First-principles data

| crystal | symmetry | case | functional | remark | smallest-magnitude principal value of the ²⁷Al hyperfine tensor [MHz] | intermediate-magnitude principal value of the ²⁷Al hyperfine tensor [MHz] | principal ²⁷Al hyperfine coupling of largest magnitude [MHz] |
|---|---|---|---|---|---|---|---|
| wurtzite AlN | P63mc | Hf on Al's site next to Hf on Al's site, charge +1, spin 1/2, about Cs symmetry, nucleus: Al with 4 N at 1.88 to 1.89 Å, 3.19 Å from the atom with the most spin, mean of 2 alike | HSE06 | the isotropic part lacks core polarization | 13.0 | 13.2 | 15.6 |